Crystal & Space group & System & Theory & Result \\
\hline
NiFe & - & film with its surfaces parallel to the (101) planes, ~10 Å thick ({111} of the parent cubic lattice), outermost Fe replaced by Ru & DFT (PBEsol) & mean distance to the nearest neighbour 2.466 Å; height between the outermost atoms 8.207 Å; distance from a replaced site to the nearest atom of the rest of the film 2.473 Å \\
Ti2C & R-3m & (11-20) surface, 4.6 Å film & DFT (PBEsol) & mean distance to the nearest neighbour 2.024 Å; distance between the film's outermost nuclei 2.979 Å; shortest distance between two atoms 2.006 Å \\
RuCuAl$_4$ & R$\bar{3}$m, no. 166 & (11$\bar{2}$0) facet, 4.1-Å-thick slab & DFT (PBEsol) & mean distance to the nearest neighbour 2.440 Å; distance between the film's outermost nuclei 2.132 Å; shortest distance between two atoms 2.402 Å \\
Ga$_6$TeSe$_5$ & - & free-standing 2D crystal & DFT (PBEsol) & mean distance to the nearest neighbour 2.472 Å; height between the outermost atoms 4.979 Å; lattice constant a 6.584 Å; mean distance from Se to its 3 nearest neighbours 2.475 Å; mean distance from Te to its 3 nearest neighbours 2.639 Å \\
dhcp aluminum & - & (0001) facet, 11.8-Å-thick slab & DFT (PBEsol) & mean distance to the nearest neighbour 2.824 Å; distance between the film's outermost nuclei 9.468 Å; shortest distance between two atoms 2.824 Å \\
SiO2 & C2221 & (110) surface, 12.9 Å film & DFT-LDA & mean distance to the nearest neighbour 1.597 Å; distance between the film's outermost nuclei 10.35 Å; shortest distance between two atoms 1.538 Å \\
L10 PdPt & - & (101) facet, 9.0-Å-thick slab & DFT (PBEsol) & mean distance to the nearest neighbour 2.721 Å; distance between the film's outermost nuclei 6.822 Å; shortest distance between two atoms 2.702 Å \\
Mg2CdZnO4 & P3m1 & (11-20) surface, 5.1 Å film & DFT (PBE) & mean distance to the nearest neighbour 1.956 Å; distance between the film's outermost nuclei 3.763 Å; shortest distance between two atoms 1.887 Å \\
ordered In$_{0.5}$Ga$_{0.5}$Se & Pm, no. 6 & free-standing 2D crystal, number of layers: 1 & PBE+D3(BJ) & mean distance to the nearest neighbour 2.535 Å; height between the outermost atoms 5.331 Å; lattice constant a 3.897 Å; lattice constant b 6.773 Å \\
ZnO & - & (10-10) film, about 8 Å thick, with S for the outermost O & DFT (PBEsol) & mean distance to the nearest neighbour 2.000 Å; height between the outermost atoms 7.943 Å; distance from a replaced site to the nearest atom of the rest of the film 2.191 Å \\
delta′-NbN & P63/mmc & (10-10) surface, 7.7 Å film & DFT (PBEsol) & mean distance to the nearest neighbour 2.137 Å; distance between the film's outermost nuclei 6.405 Å; shortest distance between two atoms 2.110 Å \\
chromium mononitride & P$\bar{6}$m2, no. 187 & (11$\bar{2}$0) facet, 5.4-Å-thick slab & DFT (PBE) & mean distance to the nearest neighbour 1.929 Å; distance between the film's outermost nuclei 3.952 Å; shortest distance between two atoms 1.887 Å \\